## RbNaBi$_{2}$Ti$_{4}$O$_{12}$ (Amm2)
HSE results
computed electronic band gap: 4.10 eV